DFT results

DFT (LDA) predicts that rock-salt titanium mononitride (+1% uniaxial strain along [110], other dimensions held) has a density of states within about 0.2 eV of the Fermi energy of 0.412 states/eV per atom and an average vF of 7.158 10⁵ m/s.